{"compound": "tetragonal ZrO2 (P42/nmc) whose O sites are 3.12% vacant, uncompensated", "system": "coherent with the polar phase's (111) plane at +2% biaxial strain, in its own energetically preferred orientation, Zr32O62 simulation cell", "method": "HSE06 on r²SCAN+rVV10 geometries", "remark": "not checked against measurements", "top of the occupied states relative to that of the polar orthorhombic Pca2_1 film, anion-aligned [eV]": 0.39, "anion-aligned conduction band edge, with the polar Pca21 film's conduction band edge as zero [eV]": 0.17}
{"compound": "monoclinic (P21/c) HfO2 with Be on 3.12% of the cation sites and compensating vacancies on 1.56% of the O sites", "system": "clamped to the polar phase's (001) plane at +2% biaxial strain, in its own lowest orientation, one quasi-random Hf31BeO63 cell", "method": "HSE06 on r²SCAN+rVV10 geometries", "remark": "not checked against measurements", "top of the occupied states relative to that of the polar orthorhombic Pca2_1 film, anion-aligned [eV]": -0.05, "anion-aligned conduction band edge, with the polar Pca21 film's conduction band edge as zero [eV]": 0.03}
{"compound": "Ti-doped Pbcn Hf0.5Zr0.5O2 (12.5 cat.% Ti)", "system": "film constrained in plane to the (001) net of the polar phase, biaxially strained by 0%, own lowest-energy orientation, alloy modeled by one Hf14Zr14Ti4O64 SQS", "method": "HSE06 on r²SCAN+rVV10 geometries", "remark": "not checked against measurements", "top of the occupied states relative to that of the polar orthorhombic Pca2_1 film, anion-aligned [eV]": -0.31, "anion-aligned conduction band edge, with the polar Pca21 film's conduction band edge as zero [eV]": 0.01}
{"compound": "P42/nmc-phase ZrO2 whose cation sites are 6.25% In and whose O sites are 1.56% vacant, the vacancies compensating the dopant", "system": "film constrained in plane to the (001) net of the polar phase, biaxially strained by -2%, own lowest-energy orientation, alloy modeled by one Zr30In2O63 SQS", "method": "HSE06 on r²SCAN+rVV10 geometries", "remark": "not checked against measurements", "top of the occupied states relative to that of the polar orthorhombic Pca2_1 film, anion-aligned [eV]": -0.09, "anion-aligned conduction band edge, with the polar Pca21 film's conduction band edge as zero [eV]": 0.21}
{"compound": "orthorhombic antipolar ZrO2 (space group No. 61, Pbca) containing magnesium on 6.25% of its cation sites and charge-balancing oxygen vacancies on 3.12% of its O sites", "system": "film constrained in plane to the (111) net of the polar phase, biaxially strained by 0%, own lowest-energy orientation, alloy modeled by one Zr30Mg2O62 SQS", "method": "HSE06 on r²SCAN+rVV10 geometries", "remark": "not checked against measurements", "top of the occupied states relative to that of the polar orthorhombic Pca2_1 film, anion-aligned [eV]": -0.14, "anion-aligned conduction band edge, with the polar Pca21 film's conduction band edge as zero [eV]": -0.16}
{"compound": "polar orthorhombic (Pca21) HfO2 with Mg on 3.12% of the cation sites and compensating vacancies on 1.56% of the O sites", "system": "clamped to the polar phase's (001) plane at +2% biaxial strain, in its own lowest orientation, one quasi-random Hf31MgO63 cell", "method": "HSE06 on r²SCAN+rVV10 geometries", "remark": "not checked against measurements", "top of the occupied states relative to that of the polar orthorhombic Pca2_1 film, anion-aligned [eV]": -0.01, "anion-aligned conduction band edge, with the polar Pca21 film's conduction band edge as zero [eV]": 0.05}
{"compound": "La- and Ta-codoped o-ZrO2 (Pca2₁), La at 6.25% and Ta at 6.25% of the cation sublattice", "system": "film constrained in plane to the (001) net of the polar phase, biaxially strained by -2%, own lowest-energy orientation, alloy modeled by one Zr28La2Ta2O64 SQS", "method": "HSE06 on r²SCAN+rVV10 geometries", "remark": "not checked against measurements", "top of the occupied states relative to that of the polar orthorhombic Pca2_1 film, anion-aligned [eV]": -0.05, "anion-aligned conduction band edge, with the polar Pca21 film's conduction band edge as zero [eV]": -0.06}
{"compound": "Zn-doped monoclinic Hf0.5Zr0.5O2 (P21/c) with Zn on 3.12% of cation sites and charge-compensating vacancies on 1.56% of O sites", "system": "film constrained in plane to the (111) net of the polar phase, biaxially strained by +2%, own lowest-energy orientation, alloy modeled by one Zr16Hf15ZnO63 SQS", "method": "HSE06 on r²SCAN+rVV10 geometries", "remark": "not checked against measurements", "top of the occupied states relative to that of the polar orthorhombic Pca2_1 film, anion-aligned [eV]": -0.11, "anion-aligned conduction band edge, with the polar Pca21 film's conduction band edge as zero [eV]": -0.10}
{"compound": "P42/nmc-phase Hf0.5Zr0.5O2 whose cation sites are 6.25% Mg and whose O sites are 3.12% vacant, the vacancies compensating the dopant", "system": "film constrained in plane to the (001) net of the polar phase, biaxially strained by 0%, own lowest-energy orientation, alloy modeled by one Hf15Zr15Mg2O62 SQS", "method": "HSE06 on r²SCAN+rVV10 geometries", "remark": "not checked against measurements", "top of the occupied states relative to that of the polar orthorhombic Pca2_1 film, anion-aligned [eV]": -0.11, "anion-aligned conduction band edge, with the polar Pca21 film's conduction band edge as zero [eV]": 0.28}
{"compound": "orthorhombic antipolar ZrO2 (space group No. 61, Pbca) containing calcium on 6.25% of its cation sites and charge-balancing oxygen vacancies on 3.12% of its O sites", "system": "film constrained in plane to the (001) net of the polar phase, biaxially strained by +2%, own lowest-energy orientation, alloy modeled by one Zr30Ca2O62 SQS", "method": "HSE06 on r²SCAN+rVV10 geometries", "remark": "not checked against measurements; the polar phase is strongly distorted", "top of the occupied states relative to that of the polar orthorhombic Pca2_1 film, anion-aligned [eV]": -0.13, "anion-aligned conduction band edge, with the polar Pca21 film's conduction band edge as zero [eV]": -0.27}
{"compound": "P42/nmc-phase Hf0.5Zr0.5O2 whose cation sites are 3.12% Sr and whose O sites are 1.56% vacant, the vacancies compensating the dopant", "system": "film constrained in plane to the (111) net of the polar phase, biaxially strained by -1%, own lowest-energy orientation, alloy modeled by one Zr16Hf15SrO63 SQS", "method": "HSE06 on r²SCAN+rVV10 geometries", "remark": "not checked against measurements; the tetragonal cell is distorted, and is tetragonal only on average", "top of the occupied states relative to that of the polar orthorhombic Pca2_1 film, anion-aligned [eV]": 0.00, "anion-aligned conduction band edge, with the polar Pca21 film's conduction band edge as zero [eV]": 0.35}
{"compound": "N-substituted m-phase ZrO2 (P21/c) with an anion-site N fraction of 3.12% and a compensating O-vacancy fraction of 1.56%", "system": "coherent with the polar phase's (111) plane at +2% biaxial strain, in its own energetically preferred orientation, Zr32O61N2 simulation cell", "method": "HSE06 on r²SCAN+rVV10 geometries", "remark": "not checked against measurements", "top of the occupied states relative to that of the polar orthorhombic Pca2_1 film, anion-aligned [eV]": 0.01, "anion-aligned conduction band edge, with the polar Pca21 film's conduction band edge as zero [eV]": 0.03}
{"compound": "orthorhombic Pbcn (No. 60) HfO2 with an uncompensated O-vacancy fraction of 3.12% of the O sites", "system": "coherent with the polar phase's (111) plane at +2% biaxial strain, in its own energetically preferred orientation, Hf32O62 simulation cell", "method": "HSE06 on r²SCAN+rVV10 geometries", "remark": "not checked against measurements", "top of the occupied states relative to that of the polar orthorhombic Pca2_1 film, anion-aligned [eV]": -0.01, "anion-aligned conduction band edge, with the polar Pca21 film's conduction band edge as zero [eV]": -0.07}